scalar-relativistic r2SCAN run on an isolated pair of neutral Fe and Y atoms, lowest electronic state found, relative to the separate atoms (remark: not checked against measurements) finished: interatomic potential energy U(r) at r = 2 Å = -1.932 eV